When a neutral O vacancy (site 1 of 3) in Li2FeAlO4 (Pmn21) (32-atom cell, from the pure elements) is calculated with r2SCAN (remark: doubtful: it includes the strain energy of another functional's geometry), the formation energy is 5.0 eV.